DFT results

TlPb2SbTe4 [R-3m] | r2SCAN | formation energy per atom: -0.4 eV/atom